DFT results

According to r²SCAN, a neutral Cu vacancy defect (site 3 of 3) in Al2Cu3Ti5 (P3m1, #156) (periodic cell with 40 atoms) has a mean outward shift of the defect site's first shell of neighbours of -0.019 Å and a largest shift of a host atom of 0.112 Å.
According to r²SCAN, a neutral P vacancy in Y4AsP2 (P21/m) (28-atom cell) has a mean outward shift of the defect site's first shell of neighbours of -0.017 Å and a largest shift of a host atom of 0.278 Å.
According to r²SCAN, a neutral Ba vacancy (next to 6 Au and 6 P) in Ba3Au2Zn2P4 (P-3m1) (33-atom cell) has a mean outward shift of the defect site's first shell of neighbours of 0.001 Å and a largest shift of a host atom of 0.059 Å.
According to r²SCAN, a neutral As-on-Ga antisite defect (site 2 of 3) in AlAs7Ga3In3 (P1, #1) (periodic cell with 28 atoms) has a mean outward shift of the defect site's first shell of neighbours of 0.127 Å and a largest shift of a host atom of 0.176 Å.
According to r²SCAN, a neutral Nb vacancy defect (next to 2 Ge, 2 Nb, 6 Si and 2 Ti) in Ge3Nb4Si5Ti4 (Pm, #6) (periodic cell with 32 atoms) has a mean outward shift of the defect site's first shell of neighbours of -0.066 Å and a largest shift of a host atom of 0.225 Å.
According to r²SCAN, a neutral Ag-on-Ti antisite defect in AgAlRuTi (I-4m2, #119) (periodic cell with 36 atoms) has a mean outward shift of the defect site's first shell of neighbours of 0.028 Å and a largest shift of a host atom of 0.200 Å.
At the r²SCAN level, a neutral Ca vacancy defect (site 3 of 3) in Ba5Ca5Sr2 (C2/m, #12) (periodic cell with 36 atoms) shows a mean outward shift of the defect site's first shell of neighbours of 0.003 Å and a largest shift of a host atom of 0.359 Å.
According to r²SCAN, a neutral Au-on-Ni antisite in Ni2AuAgSn4 (C2/m) (32-atom cell) has a mean outward shift of the defect site's first shell of neighbours of 0.130 Å and a largest shift of a host atom of 0.160 Å.